DFT-HSE06 predicts that Li2NiO3 (C2/m, monoclinic) has a calculated E_gap of 2.9 eV.

DFT-HSE06 predicts that Hf2NiS6 (P-3m1, trigonal) has a calculated E_gap of 0.7 eV.

DFT-r2SCAN predicts that AgCaLaSi2 (Cmcm, orthorhombic) has a calculated E_gap of 0.0 eV.

r2SCAN+rVV10 gives inverse spinel Mg2O4Sn (Imma, orthorhombic) a calculated E_gap of 3.5 eV.

DFT-r2SCAN predicts that TlY2F7 (Cmmm) has a calculated E_gap of 5.8 eV.

DFT-HSE06 gives TlCd8Rh15O32 (R-3m) a calculated E_gap of 2.2 eV.

DFT-HSE06 predicts that Ba2O5Sc2 (Ima2, orthorhombic) has a calculated E_gap of 4.2 eV.

DFT-HSE06 gives CCl12Hf6 (R-3, rhombohedral) a calculated E_gap of 1.1 eV.